DFT results

* NaGaSn7 (space group P3m1, trigonal): r2SCAN+rVV10 net magnetic moment μ 0.0 μ_B/atom
* CuAuGeSe3 (space group P-1): r2SCAN+rVV10 net magnetic moment μ 0.0 μ_B/atom
* Cu2ZnO4 (space group P2/c, monoclinic): r²SCAN net magnetic moment μ 0.0 μ_B/atom
* GeSe2S (space group Cc, monoclinic): r²SCAN net magnetic moment μ 0.0 μ_B/atom
* Sn2VO6 (space group Pnnm, orthorhombic): r2SCAN+U+rVV10 (remark: the magnetic order is undecided) net magnetic moment μ 0.1 μ_B/atom
* Mn5SiO12 (space group P-1): r2SCAN+U (remark: the magnetic order is undecided) net magnetic moment μ 0.0 μ_B/atom
* ZnGa2As2 (space group Pmn21, orthorhombic): r2SCAN+rVV10 net magnetic moment μ 0.0 μ_B/atom
* Rb3K11(Se3)(PO4)4 (space group P1, triclinic): r²SCAN net magnetic moment μ 0.0 μ_B/atom
* YPdF7 (space group P21, monoclinic): r²SCAN net magnetic moment μ 0.0 μ_B/atom
* ScAl2Mo3O9 (space group P-3, trigonal): r2SCAN+U net magnetic moment μ 0.0 μ_B/atom
* SrSiN2 (space group P21/c, monoclinic): r2SCAN+rVV10 net magnetic moment μ 0.0 μ_B/atom
* Bi2SnS5 (space group C2/m, monoclinic): r²SCAN net magnetic moment μ 0.0 μ_B/atom